Q: What does PBEsol on rescaled r2SCAN geometries give for Pt2Al3 [P-3m1] (remark: not checked against measurements)?
A: The bulk ballistic conductance per area at 300 K (along [01-1-1]) is 0.446 ×10¹⁵ S/m².